Computed values

* bond-breaking step MoO2I2* → MoO2I* + I* on boron-precovered molybdenum (110), 23.2 B nm⁻², in-plane cell area 1.12 nm²: r²SCAN+rVV10//rev-vdW-DF2 (remark: the same calculation in rev-vdW-DF2 missed its lab check on clean surfaces' barriers; the path may rise further; only an estimate, as no saddle converged) E_TS − E_IS, with the adsorbed reactant as initial state 0.21 eV, E_TS − E(gas-phase reactant) -1.53 eV
* [Si(C2H4NO2)2(OH)4]2− in water, octahedral, singlet, ligand bound by 2 amine N; ligand, in any protonation state: glycinate: ωB97M-V/SMD//B3LYP-D4 with no outer waters E_HOMO -9.454 eV, orbital energy of the possibly diffuse LUMO 0.862 eV, continuum-model energy of solvation -821.3 kJ/mol, μ (center-of-mass origin) 18.29 D